Calculated properties

| Compound | Case | Functional | Remark | ⁷⁵As isotropic hfcc [MHz] | ⁷⁵As anisotropic HFCC (A∥ − A<sub>iso</sub>)/2 [MHz] |
|---|---|---|---|---|---|
| gallium arsenide | gallium–arsenic divacancy (VGa–VAs), charge -1, spin 1/2, about Cs symmetry, nucleus: As with 4 Ga at 2.44 to 2.49 Å, 2.47 Å from the atom with the most spin, mean of 2 alike | r2SCAN on HSE06 geometries | this charge is never the stable one; the isotropic part lacks core polarization; in a test radical the isotropic part was over 25% off the all-electron value | 46.2 | 13.2 |